Calculated properties

crystal & space group & method & energy of mixing ΔE_mix (reference states: Zn2HgO3 and Mg2HgO3, both in space group R-3m) [meV/atom] \\
\hline
Hg2MgO6Zn3 & Pm, #6 & r2SCAN+D3(BJ)-ATM & -0.767 \\